With HSE06, we obtain for Mg substituting for Hf paired with a vacant O site in monoclinic hafnium oxide (charge +1, spin 1/2, on the O site with 3 Hf at a mean 2.08 Å, about C1 symmetry, nucleus: O with 2 Hf at 2.00 to 2.10 Å and 1 Mg at 2.11 Å, 2.57 Å from the atom with the most spin) (remark: this charge is never the stable one) a principal component of A(¹⁷O) with the smallest absolute value of -4.65 MHz, a principal component of A(¹⁷O) with the second-largest magnitude of -5.02 MHz, a largest-magnitude principal value of the ¹⁷O hyperfine tensor of -44.4 MHz and a core-polarization contribution to the ¹⁷O isotropic hyperfine coupling constant of 10.9 MHz.
With r²SCAN-D4//PBE0-D3(BJ), we obtain for the gas-phase reaction Al(CH3)ClF → AlClF + CH3 (remark: not checked against measurements) a Δ_rH(298 K) of 326.8 kJ/mol.
Calculations on substitutional W on the Se site in freestanding 2H-WSe2 monolayer with HSE06 yield a preferred charge state when the Fermi level lies at the middle of the band gap of 0.00 e, a q_max (stable charge states) of 1 e and a most negative stable charge state of -1 e.
Calculations on substitutional Cl at the O site in amorphous InGaZnO4 quenched at 270 K/ps (former O site (originally 3 × Zn at 1.89/1.95/2.10 Å, 1 × In at 2.17 Å), E_F at CB edge, vs. 1/2 Cl2 and 1/2 O2) with DD-PBE0 (remark: a learned potential made the glass; not checked against measurements; one site in one model; includes a lasting rearrangement of the glass) yield a formation energy at charge +1 of 1.14 eV and a formation energy at charge -1 of 1.03 eV.
With transition-state theory on HSE06-D3(BJ)//r²SCAN+rVV10, we obtain for the reaction [C2H3O2]* + Mo(cht)(CO)3 → [C2H3O2]Mo(cht)(CO)2* + CO (Mo(cht)(CO)3 = tricarbonyl(cycloheptatriene)molybdenum) at a full inhibitor layer of acetic acid (bound by AcOH + OH* → C2H3O2* + H2O; 5.4 per nm²) on amorphous Al2O3 with 7.2×10¹⁴ OH/cm² (1.11 nm² supercell, gas pressure 10 Pa) (remark: not checked against measurements; an unconfirmed saddle; one patch of a glass that a learned potential made; the reference layer relaxed to a lower form; the slab has a lower form; with estimated vibrations) an Arrhenius activation energy of the surface reaction starting from the adsorbed state at 250 °C of 1.73 eV, a log10 k_fwd (k_fwd in s⁻¹, adsorbed reactant) at 250 °C of -3.3, a log10 of the reverse rate constant in s⁻¹ at 250 °C of 7.7 and a log10 of the fraction of impinging molecules that react at 250 °C of -15.4.
With PBEsol + Boltzmann transport with a constant mean free path, we obtain for IrIn3 (space group P42/mnm) (r2SCAN structure) (remark: the same calculation in r2SCAN missed its lab check; the mean Hall coefficient's sign depends on the scattering that is assumed) an ordinary Hall coefficient R_0 at 295 K in a weak field parallel to a (negative for electron-like carriers) of 13.4 ×10⁻¹⁰ m³/C, a 295 K low-field ordinary Hall coefficient (B along c, electrons negative, holes positive) of -20.1 ×10⁻¹⁰ m³/C and a directionally averaged low-field Hall coefficient R_0 at T = 295 K of 2.21 ×10⁻¹⁰ m³/C.
Calculations on the B–vacancy pair in carbon (space group No. 227) (lowest-energy structure taken separately for each charge) with r²SCAN yield a lowest of the three principal elastic dipole components, charge +1, Fermi level pinned to the VBM (positive = lattice dilation) of 0.0 eV, an intermediate principal value of the elastic dipole tensor (positive = expansive) for charge state +1, Fermi level at the VBM of 6.9 eV and an elastic dipole tensor, max. principal value (q = +1, E_F at VBM, > 0 for expansion) of 6.9 eV.
With r²SCAN+rVV10, we obtain for the reaction 1/2 Cl2(g) → Cl(surface) on Ru(0001) surface carrying 11.9 adsorbed chlorine atoms per nm², with no termination before adsorption (surface unit cell of 0.76 nm²) (remark: this method missed its lab check) an average reaction energy from zero to this coverage of -2.05 eV and an interval-averaged reaction energy (coverage from 7.9/nm² to the current coverage) of -1.18 eV.
With ωB97M-V//ωB97X-D3(BJ), we obtain for gaseous ScH(OMe)2 (name: hydridodimethoxoscandium) (remark: not checked against measurements) a vertical ionization energy of 9.48 eV, an adiabatic ionization energy (AIE) of 8.71 eV, an E(neutral) − E(anion) with both at the neutral equilibrium geometry of 0.07 eV, an adiabatic electron affinity EA_ad of 0.30 eV and an anion VDE of 0.49 eV.
Calculations on the gas-phase reaction PH2(vinyl) → PH + C2H4 with CCSD(T)//PBE0-D3(BJ) (remark: not checked against measurements) yield a ΔH_rxn at 298 K of 191.4 kJ/mol.
Calculations on CO/Si(100)-(2×1) with OH and H on opposite ends of each dimer and every OH on the same side of the row (coverage 0.85 per nm², reacted: its C on 2 Si, inserted into a surface bond, and in the surface 1 Si-Si bond opened) with RPBE-D3//r²SCAN+rVV10 (remark: not checked against measurements; other products may be lower) yield a reaction energy for chemisorption from the gas, with reaction at the surface (negative = exothermic) of -0.32 eV.
Calculations on antipolar orthorhombic Pbca Hf0.5Zr0.5O2 with an aluminum cation fraction of 6.25% and a compensating oxygen-vacancy concentration of 1.56% of O sites (coherent with the (111) plane of the polar phase at -2% biaxial strain, in its own most stable orientation, one SQS supercell (Hf15Zr15Al2O63)) with HSE06 on r²SCAN+rVV10 geometries (remark: not checked against measurements; the polar phase is strongly distorted) yield a ΔE_HOMO relative to the polar Pca2_1 film, aligned at the anions of 0.14 eV and a ΔE_C relative to the polar Pca21 film (aligned at the anions) of -0.08 eV.